Calculated properties

Formula  Space group  System  Theory  Result
Ti₂C  Pnma, #62  partner: GaN(10-10), face: (1 0 0)  DFT (r2SCAN)  r²SCAN work of adhesion Wad with GaN(101̄0) 2.88 J/m²
NaCl-type PaN  -  -  DFT (r2SCAN)  r²SCAN work of adhesion Wad with GaN(101̄0) 2.01 J/m²; interface energy with GaN(101̄0) (r2SCAN) 1.76 J/m²; wetting ratio on GaN(101̄0) (r2SCAN) 0.53
Zr2Si  I4/mcm  -  DFT (r2SCAN)  r²SCAN work of adhesion Wad with GaN(101̄0) 2.78 J/m²; interface energy with GaN(101̄0) (r2SCAN) 1.23 J/m²; wetting ratio on GaN(101̄0) (r2SCAN) 0.65